Calculations on a Ga atom (bonded to 5 O; 2.92 Å from the defect) at an O vacancy holding one H (charge +1; as H on metal; the missing O was bonded to 1 In and 2 Zn; nearest metals Zn at 1.5 Å, Zn at 1.6 Å, In at 2.5 Å, Ga at 2.9 Å and Zn at 3.4 Å) in low-density non-crystalline InGaZnO$_4$ (mass density 5.53 g/cm³) with DFT (r2SCAN) (remark: such values missed their lab check; a learned potential made the glass) yield a C_Q(⁷¹Ga) of 26.2 MHz and a η$_Q$ of 0.54.